Computed values

SrNi2F6 (P-31m), (11-20) face, thickness t = 5.2 Å by PBEsol → electron affinity 5.22 eV
Cd3Hg2S2Te3 (Cm), (010) face, thickness t = 4.4 Å by HSE06 → electron affinity 3.49 eV
Ga2AlB2As5 (Cm), (010) face, thickness t = 7.4 Å by LDA → electron affinity 4.52 eV
Cu2ZnSnSeTe3 (Cm), (010) face, thickness t = 4.2 Å by PBEsol → electron affinity 4.49 eV
TlNbOBr4 (C2), sheet, 2-layer stack by LDA → electron affinity 5.73 eV
ordered Sc0.2In0.8N, (100) film, around 7 Å thick, {310} surface in the parent cubic setting, substitutional Y on the outermost In sites by PBEsol → electron affinity 3.04 eV
BiSbSeTe2, Sn incorporated on the Sb sublattice (SnSb) in a sheet, 1 of 7 replaced by WC → electron affinity 4.77 eV
Mg2AgGaS4 (I-42m), (100) face, thickness t = 5.7 Å by r2SCAN → electron affinity 4.28 eV
ordered Cd0.25Hg0.75Te (R3m), (11-20) face, thickness t = 6.9 Å by HSE06 → electron affinity 3.84 eV
Cu2O3 (copper(III) oxide) (Fdd2), (110) face, thickness t = 14.9 Å by r2SCAN → electron affinity 7.20 eV
Tl2HgSe2 (Pbam), (010) face, thickness t = 11.4 Å by r²SCAN+rVV10 → electron affinity 4.32 eV
HfZr2S6 (R-3), sheet, 1L nanosheet by rVV10 → electron affinity 5.34 eV
Sr4SbBr5 (C2/m), (010) surface, 9.2 Å film by GAM → electron affinity 2.89 eV
YScO4 (Cm), (010) face, thickness t = 5.3 Å by HISS → electron affinity 1.16 eV
Zn5S4Te (I-4), (100) surface, 17.4 Å film by r²SCAN+D3(BJ) → electron affinity 3.83 eV
CuBiO3 (P21/c), (001) face, thickness t = 4.2 Å by HSE06 → electron affinity 4.53 eV